Calculated properties

second activated complex formed as HF splits the niobium–oxygen bond of NbO(OH)2-ONbO(OH)2 (a cluster mimicking Nb2O5) in aqueous solution, 3 further explicit waters, etchant at 1 mol/L, a path on which the metal first binds the new group; at this point: Nb-O breaks
functional: ωB97M-V/SMD//B3LYP-D4
bond order (Wiberg) of the Nb–O linkage to the departing fragment: 0.05
IAO charge on the central Nb atom: 1.90 e
IAO charge on the leaving O: -0.69 e